| Compound | Symmetry | Case | Method | Remark | Highest phonon wavenumber at q = 0 (without LO–TO splitting) [cm⁻¹] |
|---|---|---|---|---|---|
| rhombohedral AsAt3 | R-3, no. 148 | at 3 GPa | rVV10 | without LO-TO splitting | 172 |
| tetragonal LiBiOSe | P4/nmm, no. 129 | -2.25% biaxial strain in the (001) plane | r²SCAN+D3(BJ) | without LO-TO splitting | 504 |